1. TiSiC2 in P3m1, (11-20) surface, 4.9 Å film: DFT (PBEsol) surface energy per unit area 2.24 J m-2
2. Sc2InN3 in Immm, (010) surface, 9.2 Å film: r2SCAN+SOC (remark: doubtful: it includes the strain energy of another functional's geometry) surface energy per unit area 1.17 J m-2
3. InAlPAs in R3m, #160, (11-20) surface, 6.2 Å thick: RPBE+D3 (remark: doubtful: it includes the strain energy of another functional's geometry) surface energy per unit area 0.74 J m-2
4. CoNiGeSi in Pmn2₁, #31, (010) surface, 15.9 Å thick: DFT (PBE) surface energy per unit area 2.06 J m-2
5. InGaNSb in R3m, #160, (11-20) surface, 3.9 Å thick: DFT (PBEsol) surface energy per unit area 0.32 J m-2
6. TaWMo in Fmm2, #42, (100) surface, 6.4 Å thick: DFT (PBE) (remark: doubtful: it includes the strain energy of another functional's geometry) surface energy per unit area 3.57 J m-2
7. CoCuAl₂ in Pmn2₁, #31, (100) surface, 4.1 Å thick: DFT (LDA) (remark: doubtful: it includes the strain energy of another functional's geometry) surface energy per unit area 1.91 J m-2
8. rutile VO₂, (100) surface, 6.9 Å thick: PET-OMat-S (machine-learned potential) surface energy per unit area 1.04 J m-2
9. IrCu in R-3m, #166, (11-20) surface, 6.7 Å thick: DFT (PBEsol) surface energy per unit area 2.66 J m-2
10. CsCl-type SiRu in Pm-3m, #221, (110) surface, 10.3 Å thick: DFT (PBE) (remark: doubtful: it includes the strain energy of another functional's geometry) surface energy per unit area 1.54 J m-2
11. CrB-type SrSi, (001) surface, 6.1 Å thick: DFT (PBE) surface energy per unit area 0.71 J m-2
12. PdSb2 in Pa-3, (001) surface, 6.5 Å film: rev-vdW-DF2 (remark: doubtful: it includes the strain energy of another functional's geometry) surface energy per unit area 0.89 J m-2
13. Rh in Fm-3m, (111) surface, 4.4 Å film: rev-vdW-DF2 surface energy per unit area 2.42 J m-2
14. TiAl₂ in Cmmm, #65, (100) surface, 3.9 Å thick: PET-MAD-S 1.6 (machine-learned potential) surface energy per unit area 1.83 J m-2
15. MgW in Cmmm, #65, (100) surface, 8.4 Å thick: DFT (PBE) surface energy per unit area 1.83 J m-2
16. LaAu₃ in P6₃/mmc, #194, (0001) surface, 9.4 Å thick: PET-MAD-S 1.6 (machine-learned potential) surface energy per unit area 0.99 J m-2
17. NbBi in I4₁md, #109, (110) surface, 5.5 Å thick: WC (remark: doubtful: it includes the strain energy of another functional's geometry) surface energy per unit area 0.36 J m-2
18. Cu₂Al₃ in P-3m1, #164, (0001) surface, 5.0 Å thick: EAM (force field) surface energy per unit area 1.00 J m-2
19. Al₂PAs in R3m, #160, (11-20) surface, 5.9 Å thick: DFT (LDA) (remark: doubtful: it includes the strain energy of another functional's geometry) surface energy per unit area 1.03 J m-2
20. InGaAlP₃ in Cm, #8, (010) surface, 7.9 Å thick: PET-OMat-S (machine-learned potential) surface energy per unit area 0.71 J m-2
21. InGaAsSb in P3m1, #156, (11-20) surface, 4.3 Å thick: PET-OMat-S (machine-learned potential) surface energy per unit area 0.25 J m-2
22. L12 Fe₃Ni in Pm-3m, #221, (111) surface, 8.0 Å thick: DFT (PBE) (remark: doubtful: it includes the strain energy of another functional's geometry) surface energy per unit area 2.12 J m-2
23. YNbN₂S in P-6m2, #187, (11-20) surface, 3.6 Å thick: PET-OMat-S (machine-learned potential) surface energy per unit area 0.72 J m-2
24. InGaSb₂ in P3m1, #156, (11-20) surface, 4.5 Å thick: DFT (PBEsol) surface energy per unit area 0.37 J m-2
25. Co₂NiSi₆ in Immm, #71, (100) surface, 7.6 Å thick: DFT (PBE) surface energy per unit area 1.58 J m-2
26. Hf₂CoCuGe₂ in R3m, #160, (11-20) surface, 8.2 Å thick: DFT (PBEsol) surface energy per unit area 2.27 J m-2
27. Ni₂Cu₃ in I4/mmm, #139, (110) surface, 5.3 Å thick: EAM (force field) surface energy per unit area 2.52 J m-2
28. Cd₃SSeTe in Cm, #8, (010) surface, 8.8 Å thick: Stillinger-Weber (force field) surface energy per unit area 0.72 J m-2
29. Cu2GaAlO4 in P-3m1, (10-10) surface, 10.1 Å film: DFT (LDA) surface energy per unit area 1.07 J m-2
30. TaNbP₂ in Pmm2, #25, (010) surface, 8.3 Å thick: MACE-MPA-0 (machine-learned potential) surface energy per unit area 2.37 J m-2
31. TiTaNbC₃ in Imm2, #44, (010) surface, 8.8 Å thick: MACE-MPA-0 (machine-learned potential) surface energy per unit area 1.94 J m-2
32. gray antimony (Sb), (11-20) surface, 4.4 Å thick: DFT (PBE) surface energy per unit area 0.25 J m-2